DFT results

Crystal & Case & Functional & Remark & Effective CN in cation plane 7, counted from the surface of higher vacuum energy & Effective CN in cation plane 8, counted from the surface of higher vacuum energy \\
\hline
isolated slab with 8 metal-atom layers built from bulk P21/c Hf0.5Zr0.5O2 in the (110) orientation & Hf and Zr in alternate planes, with 3 × (O added as a peroxide) on each face per 38 Å² cell & r2SCAN+rVV10 & not checked against measurements & 7.5 & 6.4 \\